formula  functional  remark  Ta-F distance in the transition state (breaking bond) [Å]  Al-F distance in the transition state (forming bond) [Å]  magnitude of the transition state's imaginary frequency (rigid slab) [cm-1]  net Bader charge on the adsorbate in the transition state [e]  zero-point correction to the forward barrier [eV]
elementary step Al(CH3)2Cl* + TaF5* → Al(CH3)2ClF* + TaF4* on Al-terminated Al3Ta(110)  rev-vdW-DF2  further bonds break past the saddle  2.77  2.34  139  -3.01  -0.01